Calculated properties

polar o-ZrO$_2$ with 6.25% of the cations replaced by Si, (111) layer biaxially strained by -1%, one Zr$_{30}$Si$_2$O$_{64}$ quasirandom cell, no configurational averaging by r2SCAN (remark: not checked against measurements) => lattice parameter a 5.299 angstrom, cell length b 5.044 angstrom, unit-cell parameter c 5.061 angstrom